DFT results

Ge3Si3N8 [Imm2], -1% biaxial strain in the (001) plane / DFT-PBE / electron band mass: 0.37 m0
orthorhombic Sc$_2$AlN$_3$ [Immm], (001)-plane biaxial strain: +0.5% / DFT-PBEsol (remark: doubtful) / electron band mass: 0.30 m0
antifluorite Rb2O [Fm-3m] / rev-vdW-DF2 / electron band mass: 0.35 m0
orthorhombic Sn$_3$SiO$_8$ [Cmmm] / GLLB-SC / electron band mass: 0.27 m0
hexagonal WMoTe$_4$ [P-6m2] / rSCAN / electron band mass: 0.48 m0
Ge2SeTe [Pmn21], +3.38% shear strain between [001] and [010] / DFT-r2SCAN / electron band mass: 0.35 m0
monoclinic ZrO2 [P21/c] / rev-vdW-DF2 / electron band mass: 1.46 m0
Ga5AlN6 [P3m1] / r2SCAN+rVV10 / electron band mass: 0.21 m0
cubic Cu$_8$O$_2$SeS [F-43m], (001)-plane biaxial strain: -2% / DFT-PBEsol / electron band mass: 0.19 m0
monoclinic GeSi$_3$O$_8$ [C2] / rev-vdW-DF2 / electron band mass: 0.57 m0
orthorhombic Pb$_2$LaNbO$_6$ [Pmm2], uniaxially strained by -2% along [001] / DFT-PBEsol / electron band mass: 0.39 m0
monoclinic cadmium pyrovanadate [C2/m], (001)-plane biaxial strain: -1.2% / DFT-r2SCAN / electron band mass: 1.59 m0
trigonal Al$_2$AsSb [P3m1] / DFT-PBE / electron band mass: 0.11 m0
cubic BaSrZr$_2$O$_6$ [Fm-3m] / DFT-PBEsol / electron band mass: 0.49 m0
Rb2AgSb [Cmcm], +0.8% biaxial strain in the (100) plane / DFT (LDA) / electron band mass: 0.22 m0
AgBaLaTeO6 [F-43m] / DFT-r2SCAN (remark: doubtful) / electron band mass: 0.44 m0
rutile titanium dioxide, shear strain of +4.5% between the [001] and [100] directions / DFT-PBEsol (remark: doubtful) / electron band mass: 0.81 m0 [expt.: unstrained TiO2 (anatase, I41/amd): electron mass 1 m_e (single crystal)]
monoclinic Ge$_2$Bi$_2$Se$_5$ [Cm] / DFT-PBEsol (remark: doubtful: the gap is so narrow that the bands may be inverted) / electron band mass: 0.13 m0
Cd3SO6 [P21/m] / rev-vdW-DF2 (remark: doubtful: the gap is so narrow that the bands may be inverted) / electron band mass: 0.26 m0
tetragonal ZnSn$_3$O$_4$ [P4mm] / LAK / electron band mass: 1.20 m0
InGaAl4As6 [C222, orthorhombic], +2.4% biaxial strain in the (001) plane, other dimensions held / DFT-PBEsol / electron band mass: 0.06 m0
Mg3Sc2N4 [C2/c], on the lattice of Mg3Al2N4 / revTPSS / electron band mass: 0.53 m0
trigonal InGa$_3$Se$_3$S [P3m1] / PBE+D3(BJ) / electron band mass: 0.12 m0
hexagonal LiCuS [P6$_3$/mmc], (0001)-plane biaxial strain: +3% / DFT-PBE / electron band mass: 0.13 m0